Simulation summary

formula  symmetry  method  result
In2Pd2Mg7  Immm  DFT (r2SCAN)  abs. cross section per particle volume (small sphere in water, 400–700 nm) 11 μm²/μm³; abs. cross section per particle volume (small sphere in water, 700–1350 nm) 4.5 μm²/μm³
PbKAs  P63mc  r2SCAN+rVV10  theoretical direct gap E_g^dir 0.76 eV; theoretical E_g^SOC 0.35 eV
Ta2FeF12  P-1  r2SCAN+U+rVV10  iron 3d occupation number per atom 6.1; band center ε_3d − E_VBM of occupied Fe states -3.24 eV; tantalum 5d occupation number per atom 2.0; band center ε_5d − E_VBM of occupied Ta states -6.69 eV; fluorine 2p occupation number per atom 5.5; band center ε_2p − E_VBM of occupied F states -5.30 eV
Pd2Fe  I4/mmm  DFT (r2SCAN)  total magnetic moment per atom 1.34 Bohr magnetons per atom
NaCsO  P4/nmm  r2SCAN+rVV10  formation energy from the elements -1.29 eV per atom
InAu6Mg  I4/mmm  DFT (r2SCAN)  real permittivity ε′ at 633 nm -14; Im(ε) at 633 nm 10
Pd6Ca2GeB  R-3m  DFT (r2SCAN)  G 38.8 GPa; Young modulus 105 GPa; Poisson's ratio 0.35; mass density 7.57 g/cc; bulk modulus B 116 GPa; universal anisotropy factor A_U 0.81
Ni12Dy2P7  P-6  DFT (r2SCAN)  abs. cross section per particle volume (small sphere in water, 400–700 nm) 18 μm²/μm³; abs. cross section per particle volume (small sphere in water, 700–1350 nm) 6.3 μm²/μm³
TaZr2Hf3N6  C2/m  DFT (r2SCAN)  Fermi-level density of states 0.33 per eV per atom
WAgBa2O6  C2/m  DFT (r2SCAN)  theoretical derivative of the smallest direct gap with respect to ln V 0.80 eV; logarithmic volume derivative of the magnetic moment 0.30; bulk modulus B 110 GPa
MnBiFrCl6  P312  r2SCAN+U+rVV10  EFG V_zz (Fr) -13.6 ×10²¹ V/m²; η_Q(Fr) 0.00; EFG V_zz (Bi) 1.41 ×10²¹ V/m²; η_Q(Bi) 0.00; magnitude of C_Q(Bi) 14.4 MHz; highest-frequency Bi NQR line 2.41 MHz
Al2InCa8  Immm  DFT (r2SCAN)  resistivity–mean free path product along the worst axis 70.7 ×10⁻¹⁶ Ω m²; degree of spin polarization of the current 7 %
ZnCu3Ba2F14  C2/c  DFT (r2SCAN)  G 25.1 GPa; Young modulus 67.6 GPa; Poisson's ratio 0.35; mass density 5.23 g/cc; bulk modulus B 71.6 GPa; universal anisotropy factor A_U 0.82
AlSrGe3  I4mm  DFT (r2SCAN)  G 22.0 GPa; Young modulus 59.1 GPa; Poisson's ratio 0.34; mass density 4.99 g/cc; bulk modulus B 62.6 GPa; universal anisotropy factor A_U 3.4
Pu2LaTl3Te6  C2/m  r2SCAN+rVV10  energy above the convex hull 0.0 meV/atom; cohesive energy E_c 3.95 eV per atom; mass density 7.68 g/cc; formation energy with SOC -1.083 eV per atom
WTi2  I4/mmm  DFT (r2SCAN)  size of the spin moment per titanium atom with spin-orbit interaction included 0.40 μ_B; total spin magnetic moment with spin-orbit coupling 1.05 μB per formula unit
Sn3Nb12Ta  Pmmm  DFT (r2SCAN)  5d-projected local density of states at the Fermi level per eV per tantalum atom 0.56; 4d-projected local density of states at the Fermi level per eV per niobium atom 1.13; 5s-projected local density of states at the Fermi level per eV per tin atom 0.026; 5p-projected local density of states at the Fermi level per eV per tin atom 0.18
Ni2YLa2  P4/mbm  DFT (r2SCAN)  ε″ (interband, 0.5 eV) 82; ε″ (interband, 0.75 eV) 59; ε″ (interband, 1 eV) 41; ε″ (interband, 1.25 eV) 37; ε″ (interband, 1.5 eV) 31; ε″ (interband, 2 eV) 23
SnCdK2Br6  R3  r2SCAN+rVV10 shifted to the HSE06 gap  theoretical optical absorption onset relative to E_g 0.54 eV; direct absorption onset at α = 10 μm⁻¹ 3.09 eV; absorption coefficient at 589 nm from direct transitions 0.00 per μm; maximum theoretical PV efficiency for a 0.5-micrometer-thick absorber (direct absorption only) 3.1 %
Hf2V3W  R-3m  DFT (r2SCAN)  average partial charge on hafnium by Bader partitioning 1.11 e; average partial charge on vanadium by Bader partitioning -0.09 e; average partial charge on tungsten by Bader partitioning -1.95 e
PdCdF4  I4/mcm  DFT (r2SCAN)  m_n* parallel to the (001) plane 8.1 m0; electron m* (∥ c) 1.2 m0
BiGa4As3  P-43m  r2SCAN+rVV10  CIELAB lightness L* 69; CIE 1976 a* coordinate 1; yellowness (b*) -1; chroma C* 1
AgMgLa3  Cmcm  DFT (r2SCAN)  mean atoms-in-molecules (AIM) basin volume for La 31.8 Å3; mean atoms-in-molecules (AIM) basin volume for Mg 26.9 Å3; mean atoms-in-molecules (AIM) basin volume for Ag 34.4 Å3
CaAu6Sb2  C2/m  DFT (r2SCAN)  magnitude of C_Q(Sb) 121 MHz; highest-frequency Sb NQR line 33.0 MHz
CrAlO4  Cmmm  r2SCAN+U  solar absorptance of an opaque sample 68 %; fraction of daylight transmitted by a 10-nm-thick film 75 %; spectral width of the hyperbolic regime 0.00 eV; average interband ε₂ between 800 and 2500 nm 12
Bi2PbRb2  C2/m  r2SCAN+rVV10  bismuth 6s occupation number per atom 1.8; band center ε_6s − E_VBM of occupied Bi states -10.39 eV; bismuth 6p occupation number per atom 3.7; band center ε_6p − E_VBM of occupied Bi states -1.74 eV
Tl2YInBr6  R3  r2SCAN+rVV10  CBM effective mass 1.60 m0
PaFr3Te4  Cmmm  r2SCAN+rVV10  mean atoms-in-molecules (AIM) basin volume for Fr 47.6 Å3; mean atoms-in-molecules (AIM) basin volume for Pa 23.2 Å3; mean atoms-in-molecules (AIM) basin volume for Te 53.2 Å3
Fe2Rh5Cu  I4/mmm  DFT (r2SCAN)  optical reflectivity R at 450 nm 70 %; optical reflectivity R at 550 nm 72 %; optical reflectivity R at 633 nm 71 %; optical reflectivity R at 650 nm 71 %
NiAg4F6  P4/mnc  r2SCAN+U  CBM effective mass 0.47 m0
NaLiMnO3  C2/m  r2SCAN+U  density of states effective mass for electrons 5.0 m0; electron effective density of states (Nc) at room temperature 2.8e+20 cm^-3; gap to the next-higher conduction band in the same spin channel 0.08 eV; m_h* 4.3 m0; hole DOS effective mass 9.4 m0; VB effective density of states at room temperature 7.3e+20 cm^-3
La3NaGeS7  P63  DFT (r2SCAN)  energy spacing of the two uppermost valence bands 0.00 eV